the aqueous reaction Si(OH)3(C≡CH) + HF → C2H2 + SiF(OH)3 (1 M undissociated species in pure water, implicit solvent only) was studied in ωB97M-V/SMD//B3LYP-D4 (remark: checked against only a few measurements; the continuum hydrates HF too weakly), where its Gibbs free energy of reaction at 25 °C equals -103.0 kJ mol⁻¹ and its reaction energy (electronic, no ZPE or thermal corrections) equals -102.6 kJ mol⁻¹. Within ωB97M-V/SMD//B3LYP-D4, the aqueous-phase reaction between NH$_{3}$ and Si(OH)$_{2}$(OSiH$_{3}$)$_{2}$ forming Si(OH)$_{2}$(NH$_{2}$)(OSiH$_{3}$) and SiH$_{3}$(OH) (1 M undissociated species in pure water, implicit solvent only) (remark: checked against only a few measurements) is found to have a Gibbs free energy of reaction at 25 °C of 50.1 kJ mol⁻¹ and a reaction energy (electronic, no ZPE or thermal corrections) of 53.6 kJ mol⁻¹. Within PBE0-D3(BJ)/SMD//B3LYP-D4, the aqueous-phase reaction between Si(NH$_{2}$)(NHSiH$_{3}$)$_{3}$ and H$_{2}$O$_{2}$ forming NH$_{3}$ and Si(OOH)(NHSiH$_{3}$)$_{3}$ (1 M undissociated species in pure water, implicit solvent only) (remark: checked against only a few measurements) is found to have a Gibbs free energy of reaction at 25 °C of -29.2 kJ mol⁻¹. Within PBE0-D3(BJ)/SMD//B3LYP-D4, the aqueous reaction H2O + Si(OH)3(CH(SiH3)2) → Si(OH)4 + SiH3(CH2SiH3) (undissociated molecules at 1 mol/L in pure water, no explicit solvent) (remark: checked against only a few measurements) is found to have a Gibbs free energy of reaction at 25 °C of -86.5 kJ mol⁻¹. Within DLPNO-CCSD(T)/CBS//B3LYP-D4 plus ωB97M-V/SMD solvation, the aqueous-phase reaction between H$_{3}$PO$_{4}$ and SiH$_{2}$(SiH$_{3}$)$_{2}$ forming P(O)(OH)$_{2}$(OSiH$_{2}$SiH$_{3}$) and SiH$_{4}$ (1 M undissociated species in pure water, implicit solvent only) (remark: checked against only a few measurements) is found to have a Gibbs free energy of reaction at 25 °C of -65.7 kJ mol⁻¹. the aqueous-phase reaction between HOCl and Si(OH)$_{2}$(GeH$_{3}$)$_{2}$ forming HCl and Si(OH)$_{2}$(GeH$_{3}$)(OGeH$_{3}$) (1 M undissociated species in pure water, implicit solvent only) was studied in DLPNO-CCSD(T)/CBS//B3LYP-D4 plus ωB97M-V/SMD solvation (remark: checked against only a few measurements), where its Gibbs free energy of reaction at 25 °C equals -386.3 kJ mol⁻¹. the formation of [GaCl(OH)$_{3}$]⁻ and NH$_{3}$ from [Ga(OH)$_{3}$(NH$_{2}$)]⁻ and HCl in aqueous solution (1 M undissociated species in pure water, implicit solvent only) was studied in ωB97M-V/C-PCM//B3LYP-D4 (remark: checked against only a few measurements), where its Gibbs free energy of reaction at 25 °C equals -132.0 kJ mol⁻¹. the formation of GeF(OH)$_{3}$ and Ge(OH)$_{4}$ from HF and Ge(OH)$_{3}$(OGe(OH)$_{3}$) in an aqueous medium (1 M undissociated species in pure water, implicit solvent only) was studied in PBE0-D3(BJ)/SMD//B3LYP-D4 (remark: checked against only a few measurements; the continuum hydrates HF too weakly), where its Gibbs free energy of reaction at 25 °C equals -27.7 kJ mol⁻¹. Within ωB97M-V/C-PCM//B3LYP-D4, the aqueous-phase reaction between Si(CH$_{3}$)$_{3}$(OCH$_{2}$CH$_{3}$) and H$_{2}$O forming CH$_{3}$CH$_{2}$OH and Si(OH)(CH$_{3}$)$_{3}$ (1 M undissociated species in pure water, implicit solvent only) (remark: checked against only a few measurements) is found to have a Gibbs free energy of reaction at 25 °C of -9.4 kJ mol⁻¹. the aqueous-phase reaction between HF and SiF(OH)$_{2}$(CH$_{2}$SiH$_{3}$) forming SiH$_{3}$(CH$_{3}$) and SiF$_{2}$(OH)$_{2}$ (1 M undissociated species in pure water, implicit solvent only) was studied in DLPNO-CCSD(T)/CBS//B3LYP-D4 plus ωB97M-V/SMD solvation (remark: checked against only a few measurements; the continuum hydrates HF too weakly), where its Gibbs free energy of reaction at 25 °C equals -122.2 kJ mol⁻¹. Within r2SCAN-D4/SMD//B3LYP-D4, the aqueous reaction H3PO4 + Hf(NH2)3(NHHf(NH2)3) → Hf(NH2)4 + P(O)(OH)2(OHf(NH2)3) (1 M undissociated species in pure water, implicit solvent only) (remark: checked against only a few measurements) is found to have a Gibbs free energy of reaction at 25 °C of -144.6 kJ mol⁻¹. Within LC-ωPBE-D3(BJ)/SMD//B3LYP-D4, the aqueous-phase reaction between H$_{2}$O$_{2}$ and Ge(OH)(GeH$_{3}$)$_{2}$(SiH$_{3}$) forming H$_{2}$O and Ge(OH)(GeH$_{3}$)(SiH$_{3}$)(OGeH$_{3}$) (1 M undissociated species in pure water, implicit solvent only) (remark: checked against only a few measurements) is found to have a Gibbs free energy of reaction at 25 °C of -359.7 kJ mol⁻¹. the aqueous reaction H2O2 + In(OH)2(NH2)(H2O) → In(OH)2(ONH2)(H2O) + H2O (undissociated molecules at 1 mol/L in pure water, no explicit solvent) was studied in PBE0-D3(BJ)/SMD//B3LYP-D4 (remark: checked against only a few measurements), where its Gibbs free energy of reaction at 25 °C equals -73.2 kJ mol⁻¹. the aqueous reaction HOOCCOOH + Zn(OH)(OZn(OH)(H2O)2)(H2O)2 → Zn(OH)(OC(O)(C(O)(OH)))(H2O)2 + Zn(OH)2(H2O)2 (1 M undissociated species in pure water, implicit solvent only) was studied in PBE0-D3(BJ)/SMD//B3LYP-D4 (remark: checked against only a few measurements), where its Gibbs free energy of reaction at 25 °C equals -17.3 kJ mol⁻¹. the aqueous reaction Si(OH)2(CH3)(NHSiH3) + H2O → Si(OH)3(CH3) + SiH3(NH2) (undissociated molecules at 1 mol/L in pure water, no explicit solvent) was studied in ωB97M-V/C-PCM//B3LYP-D4 (remark: checked against only a few measurements), where its Gibbs free energy of reaction at 25 °C equals -41.1 kJ mol⁻¹. the aqueous-phase reaction between CH$_{3}$C(O)OOH and SiH(OH)(CH$_{3}$)(SiH$_{3}$) forming CH$_{3}$COOH and Si(OH)$_{2}$(CH$_{3}$)(SiH$_{3}$) (1 M undissociated species in pure water, implicit solvent only) was studied in r2SCAN-D4/SMD//B3LYP-D4 (remark: checked against only a few measurements), where its Gibbs free energy of reaction at 25 °C equals -432.1 kJ mol⁻¹.